Calculated properties

crystal & symmetry & method & reaction energy for loss of bromine as a solid [eV per atom] & weight loss as bromine in the first decomposition step [%] \\
\hline
thallium hafnium bromide & No. 14 & r2SCAN+rVV10 & 2.01 & 37.5 \\